First-principles data

rev-vdW-DF2 predicts that the bond scission of adsorbed SiICH₂CHCH₂ that gives CH₂CHCH₂* and SiI* on the Si-terminated (111) surface of CoSi₂ has a carbon-silicon distance in the activated complex (bond being broken) of 2.51 Å, a TS imaginary mode frequency with a frozen slab (absolute value) of 176 cm⁻¹, a Q_ads^TS (Bader, net) of -1.02 e and a ZPE correction to E_a,fwd of -0.05 eV.